DFT results

Calculations on tetragonal PtRh₄Mg₅ (P4/mmm) with DFT (PBEsol) yield an incompressibility of 129 GPa. Calculations on monoclinic Zn₂Mg₃SSe₄ (C2) with PET-MAD-S 1.6 (machine-learned potential) yield an incompressibility of 55 GPa.